At the DFT (LDA) level, Na6CTe (P-6m2) shows a formation energy from the elements of 0.16 eV/atom.

At the DFT-r2SCAN level, TiNbInC (P63mc) shows a formation energy from the elements of -0.71 eV/atom.

At the DFT-PBE level, Ti6Fe7Cd16 (Fm-3m) shows a formation energy from the elements of 0.21 eV/atom.

At the DFT-PBEsol level, TaNbAs2 (Pm) shows a formation energy from the elements of -0.05 eV/atom.